First-principles data

| crystal | case | method | remark | log10 of the high-pressure rate constant in s⁻¹ (200 °C) | log10 of the high-pressure rate constant in s⁻¹ (300 °C) | log10 of the high-pressure rate constant in s⁻¹ (400 °C) |
|---|---|---|---|---|---|---|
| gas-phase reaction SbH2(vinyl) → SbH3 + C2H2 | - | transition-state theory on PBE0-D3(BJ) | not checked against measurements | -19.5 | -13.6 | -9.4 |
| gas-phase reaction SiF3(OiPr) → SiF3(OH) + propene | - | transition-state theory on PBE0-D3(BJ) | not checked against measurements | -10.8 | -6.5 | -3.5 |
| the gas-phase reaction TeH(OtBu) → TeH(OH) + Me2C=CH2 | - | transition-state theory on PBE0-D3(BJ) | not checked against measurements | -9.4 | -5.3 | -2.5 |
| gas-phase reaction GaH2(OiPr) → GaH + iPrOH | - | transition-state theory on r2SCAN-D4//PBE0-D3(BJ) | not checked against measurements | -10.6 | -6.4 | -3.4 |
| the gas-phase reaction BMe2(NEt2) → BMe2(NHEt) + C2H4 | - | transition-state theory on CCSD(T)//PBE0-D3(BJ) | not checked against measurements | -25.2 | -18.4 | -13.6 |
| the gas-phase reaction GeMe3(NHtBu) → GeMe3(NH2) + Me2C=CH2 | - | transition-state theory on CCSD(T)//PBE0-D3(BJ) | not checked against measurements | -17.6 | -12.2 | -8.4 |
| the gas-phase reaction AsH2(NiPr2) → AsH2(NHiPr) + propene | - | transition-state theory on CCSD(T)//PBE0-D3(BJ) | not checked against measurements | -16.1 | -11.0 | -7.3 |
| gas-phase reaction TiCp2(OtBu)2 → TiCp2(OH)(OtBu) + Me2C=CH2 | - | transition-state theory on ωB97M-V//PBE0-D3(BJ) | not checked against measurements | -12.3 | -7.7 | -4.5 |
| gas-phase reaction TiEt(OMe)3 → TiH(OMe)3 + C2H4 | - | transition-state theory on CCSD(T)//PBE0-D3(BJ) | not checked against measurements | -4.8 | -1.7 | 0.5 |
| the gas-phase reaction Ge(NEtMe)2 → GeH(NEtMe) + MeN=CHMe | - | transition-state theory on PBE0-D3(BJ) | not checked against measurements | -2.3 | 0.6 | 2.6 |
| the gas-phase reaction SiH3(NSi2H6) → SiH2 + disilazane | NSi2H6: disilylamido | transition-state theory on ωB97M(2)//PBE0-D3(BJ) | not checked against measurements | -19.9 | -14.0 | -9.8 |
| gas-phase reaction Ta(NEt2)5 → TaH(NEt2)4 + EtN=CHMe | - | transition-state theory on ωB97M(2)//PBE0-D3(BJ) | not checked against measurements | -4.1 | -1.0 | 1.1 |
| the gas-phase reaction Sb(NHtBu)3 → Sb(NH2)(NHtBu)2 + Me2C=CH2 | - | transition-state theory on ωB97M-V//PBE0-D3(BJ) | not checked against measurements | -17.1 | -11.8 | -8.1 |
| gas-phase reaction SnH3(SiH3) → SnH2 + SiH4 | - | transition-state theory on r2SCAN-D4//PBE0-D3(BJ) | not checked against measurements | -1.1 | 1.4 | 3.2 |
| gas-phase reaction Ga(nBu)Cl2 → GaHCl2 + C4H8 | C4H8: 1-butene | transition-state theory on ωB97M(2)//PBE0-D3(BJ) | not checked against measurements | -6.8 | -3.3 | -0.8 |
| the gas-phase reaction SiH2(NMe2)2 → Si(NMe2)2 + H2 | - | transition-state theory on ωB97M(2)//PBE0-D3(BJ) | not checked against measurements | -20.8 | -14.8 | -10.5 |